First-principles data

At the GGA-PBE level, WB2 (tungsten boride) [R-3m] shows a DOS near EF (about ±0.2 eV) of 0.301 states/eV per atom.